Calculated properties

At the r2SCAN shifted to the HSE06 gap level, CuSe2O5 (P21/c) shows a refractive index at 589 nm (perpendicular to the ab plane) of 1.89, a refractive index at 589 nm (along a) of 1.96 and a refractive index at 589 nm (along b) of 1.98. At the r2SCAN+rVV10 shifted to the HSE06 gap level, β-V2O5 (P21/m) shows a refractive index at 589 nm (at 25° from c) of 2.42, a refractive index at 589 nm (along b) of 2.69 and a refractive index at 589 nm (at 25° from a) of 2.73. Experiment gives V2O5 (Pmmn) a refractive index of 2.42. At the r2SCAN shifted to the HSE06 gap with spin–orbit coupling level, CaLa2ThN4 (I4/mmm) shows a refractive index at 589 nm (across c) of 3.02 and a refractive index at 589 nm (along c) of 2.99. According to r2SCAN+U shifted to the HSE06 gap, Li₃Mn₄O₈ (No. 12) has a refractive index at 589 nm (at 6° from a) of 1.98, a refractive index at 589 nm (at 28° from c) of 2.22 and a refractive index at 589 nm (at 11° from b) of 2.43. According to r2SCAN+rVV10 shifted to the HSE06 gap, C₁₀H₁₄CoN₈O₂ (No. 12) has a refractive index at 589 nm (at 7° from a) of 1.54, a refractive index at 589 nm (nearly perpendicular to the ab plane) of 1.59 and a refractive index at 589 nm (along b) of 1.77. According to r2SCAN+U shifted to the HSE06 gap, CoF₇Na₂Zn (No. 74) has a refractive index at 589 nm (along a) of 1.53, a refractive index at 589 nm (along b) of 1.54 and a refractive index at 589 nm (along c) of 1.51. According to r2SCAN+U shifted to the HSE06 gap, B₂InMnO₆ (No. 2) has a refractive index at 589 nm (at 60° from c) of 1.80, a refractive index at 589 nm (at 33° from c) of 1.97 and a refractive index at 589 nm (at 22° from a) of 2.07. According to r2SCAN shifted to the HSE06 gap, CaAg2GeS4 (I222) has a refractive index at 589 nm (along a) of 2.72, a refractive index at 589 nm (along b) of 2.48 and a refractive index at 589 nm (along c) of 2.69.